Al6BAs7 (R3m) by revPBE0 => calculated direct band gap 1.701 eV
arsenopyrite FeAsS, at p = 3 GPa by TPSSh => calculated direct band gap 1.542 eV; vs experiment: FeAsS (P21/c) at ambient pressure: band gap 0.78 eV